First-principles data

- wurtzite BeO [P6₃mc], B in an interstitial position: G0W0@r2SCAN + r2SCAN relaxation energies (remark: a lower state may be missing; the host's gap may be too narrow; not converged with the cell's size; not checked against measurements) E(0/+1) - E_VBM 6.38 eV, E(−1/0) - E_VBM 7.69 eV